Simulation summary

ScAgSSe (Cm, No. 8), biaxially strained by -2% in the (010) plane | r²SCAN | calculated smallest direct gap: 1.674 eV
TiRu3 (P63/mmc) | AM05 | calculated band gap: 0.00 eV
MgCdZn2Se4 (P3m1) | r²SCAN | density: 4.822 g/cm³ | mean distance to the nearest neighbour: 2.496 Å | lattice constant a: 4.128 Å | lattice constant c: 13.61 Å | mean distance from the Se site to its 4 nearest neighbours: 2.538 Å
Zr2N2O (I4/mmm, No. 139) | TM (remark: doubtful) | electron effective mass: 0.35 m_e
MgScIrNi (F-43m) | SOGGA | lowest optical phonon at the zone centre (negative if imaginary): 144.7 cm⁻¹
ordered Ba0.5Sr0.5LaAg4 (Immm, No. 71) | PBEsol | lowest optical phonon at the zone centre (negative if imaginary): 24.50 cm⁻¹
BaIn2 (P6/mmm, No. 191) | HSE06 | lowest optical phonon at the zone centre (negative if imaginary): 35.48 cm⁻¹
PtCuSb2 (P-3m1, No. 164) | PET-OMAD-S (machine-learned potential) | shear modulus (Hill average): 33.56 GPa | Young's modulus (Hill average): 90.52 GPa | elastic constant C11: 140.1 GPa | elastic constant C12: 77.47 GPa | elastic constant C13: 72.94 GPa | elastic constant C33: 172.1 GPa